{"formula": "Co3Ir", "sg": "P-6m2", "xc": "PET-OMat-S (machine-learned potential)", "ΔHf [eV/atom]": 0.04}
{"formula": "NbSnBaKO6", "sg": "F-43m", "xc": "DFT-r2SCAN", "ΔHf [eV/atom]": -2.67}